Calculated properties

formula; case; theory; remark; mean reaction energy (from zero up to this coverage) [eV]
initially pristine α-quartz SiO2(0001) siloxane surface in which 4.9 oxygen atoms per nm² have each been exchanged for 2 Cl; reaction O(surface) + Cl2(g) → 2 Cl(surface) + 1/2 O2(g), 1.44 nm² surface cell; RPBE//r2SCAN+rVV10; "not checked against measurements; a rebuilt layer, which a real surface needn't reach"; 0.43